cubic ordered In0.25Al0.75As in P-43m, cobalt at an interstitial site, alloy with an ordered atomic arrangement
functional: r2SCAN with HSE06 band edges
remark: a lower state may be missing
lowest charge state that is stable: -1 e

In3AlAs4 in P-43m, Ag on In's site, an ordered alloy
functional: r2SCAN+rVV10 with HSE06 band edges
remark: a charge may not be stable; a further charge may be stable
lowest charge state that is stable: -2 e

2H-molybdenum ditelluride in P63/mmc, cobalt-for-molybdenum substitution
functional: r2SCAN+rVV10 with HSE06 band edges
remark: a charge may not be stable; a further charge may be stable; this method missed its lab check
lowest charge state that is stable: -2 e

cubic ordered Ga0.75Al0.25P in P-43m, fluorine-for-phosphorus substitution, alloy with an ordered atomic arrangement
functional: DD-RSH-CAM
remark: a charge may not be stable
lowest charge state that is stable: -2 e

cubic ordered Ga0.875Al0.125As in F-43m, rhodium-for-gallium substitution, chemically ordered alloy, 4a site, 4 As neighbors, mean bond length 2.46 Å
functional: HSE06
remark: a charge may not be stable
lowest charge state that is stable: -2 e

HfZrO4 in Cmmm, W on Zr's site
functional: r2SCAN with HSE06 band edges
remark: a charge may not be stable; the carriers may be the host's own; a further charge may be stable
lowest charge state that is stable: -3 e

wurtzite BeO in P63mc, Er on Be's site
functional: DD-RSH-CAM
remark: this method missed its lab check
lowest charge state that is stable: -5 e

tetragonal ordered In0.5Al0.5P in P-4m2, tungsten-for-indium substitution
functional: r2SCAN with HSE06 band edges
lowest charge state that is stable: -1 e

cristobalite-like germanium diselenide in I-42d, platinum-for-germanium substitution
functional: DD-RSH-CAM
remark: a charge may not be stable; a further charge may be stable
lowest charge state that is stable: -4 e

rhombohedral BTO, ruthenium at an interstitial site
functional: HSE06
remark: a lower state may be missing; a further charge may be stable; this method missed its lab check
lowest charge state that is stable: 0.00 e

orthorhombic antimony sulfide, sodium-for-antimony substitution, 4c Wyckoff site, 6 S neighbors, mean distance 2.84 Å
functional: DD-RSH-CAM
remark: a lower state may be missing
lowest charge state that is stable: -2 e

zinc-blende boron phosphide in F-43m, platinum at an interstitial site
functional: r2SCAN with HSE06 band edges
remark: a lower state may be missing; a further charge may be stable
lowest charge state that is stable: 0.00 e

GaAlSb2 in P-4m2, interstitial Ru, an ordered alloy
functional: r2SCAN+rVV10 with HSE06 band edges
remark: a lower state may be missing
lowest charge state that is stable: 0.00 e

alpha-arsenic selenide, palladium-for-arsenic substitution, 4e position, CN = 3 (Se), average neighbour distance 2.42 Å
functional: DD-RSH-CAM
remark: a charge may not be stable
lowest charge state that is stable: -3 e

cubic ordered Mg0.125Zn0.875Se in F-43m, indium-for-zinc substitution, ordered-alloy cell, site 4b, Se coordination number 4, mean interatomic distance to these Se atoms 2.47 Å
functional: DD-RSH-CAM
remark: a lower state may be missing; a charge may not be stable; a further charge may be stable; this method missed its lab check
lowest charge state that is stable: -1 e

cubic ordered Mg0.25Zn0.75Se in P-43m, argon at an interstitial site, alloy with an ordered atomic arrangement
functional: HSE06
remark: the carriers may be the host's own; a lower state may be missing; a further charge may be stable; this method missed its lab check
lowest charge state that is stable: 0.00 e

rhombohedral molybdenum disulphide, magnesium-for-molybdenum substitution
functional: HSE06
remark: a lower state may be missing
lowest charge state that is stable: -2 e

corundum-type gallium(III) oxide, vanadium-for-gallium substitution
functional: HSE06
remark: a charge may not be stable; this method missed its lab check
lowest charge state that is stable: -1 e

cubic ordered AlSb0.75As0.25 in P-43m, silicon at an interstitial site, alloy with an ordered atomic arrangement
functional: HSE06
remark: a lower state may be missing; a charge may not be stable; a further charge may be stable; this method missed its lab check
lowest charge state that is stable: -2 e

normal spinel magnesium aluminate, lead-for-aluminum substitution
functional: HSE06
remark: a charge may not be stable; a further charge may be stable; this method missed its lab check
lowest charge state that is stable: -2 e

alpha-molybdenum(VI) oxide, bromine-for-oxygen substitution, 4c Wyckoff site, 1 Mo neighbors, mean distance 1.67 Å
functional: DD-RSH-CAM
remark: a lower state may be missing; the carriers may be the host's own; a charge may not be stable; a further charge may be stable; this method missed its lab check
lowest charge state that is stable: 0.00 e

triclinic ordered GeSe0.75S0.25 in P-1, phosphorus at an interstitial site, alloy with an ordered atomic arrangement
functional: DD-RSH-CAM
remark: a lower state may be missing; a further charge may be stable; this method missed its lab check
lowest charge state that is stable: -1 e

Si2CN4 in Aea2, Cu on C's site
functional: HSE06
remark: the carriers may be the host's own; a charge may not be stable; this method missed its lab check
lowest charge state that is stable: -3 e

tetragonal magnesium fluoride, tungsten at an interstitial site
functional: DD-RSH-CAM
remark: a lower state may be missing; a further charge may be stable; this method missed its lab check
lowest charge state that is stable: -2 e

CaF2 in Fm-3m, interstitial Au
functional: DD-RSH-CAM
remark: a lower state may be missing; the guest may have taken a host atom's site; a further charge may be stable; this method missed its lab check
lowest charge state that is stable: -1 e

cubic ordered ZnSe0.25S0.75 in P-43m, gadolinium-for-zinc substitution, alloy with an ordered atomic arrangement
functional: DD-RSH-CAM
remark: a further charge may be stable; this method missed its lab check
lowest charge state that is stable: -1 e

anatase titanium dioxide, gadolinium-for-titanium substitution
functional: HSE06
remark: a further charge may be stable; not checked against measurements
lowest charge state that is stable: -1 e

rhombohedral LaAlO3 in R-3c, Ti on Al's site
functional: HSE06
remark: a charge may not be stable; this method missed its lab check
lowest charge state that is stable: -1 e